Calculated properties

compound  system  functional  remark  core-level In 3d binding-energy shift (relative to its element's mean in the defect-free film) [eV]
amorphous InGaZnO4 of low density (5.24 g/cm³)  In atom (with a share of the trapped electrons; neighbours O at 2.11, 2.15 and 2.18 Å; nearest metal Zn at 2.60 Å; 2.73 Å from the defect) at interstitial H (charge -1; as a hydroxyl; nearest metals Ga at 2.5 Å, Zn at 2.5 Å, In at 2.7 Å, Zn at 3.0 Å and In at 3.1 Å)  LAK ΔSCF on r2SCAN geometries  not checked against measurements; a learned potential made the glass; it may ionize in a larger cell; metals trap two of the electrons, and in HSE06 such forms are almost never as stable as charge +1; includes a lasting rearrangement of the glass; without the cell's charged background, about 0.2 eV higher per unit of positive charge  -0.68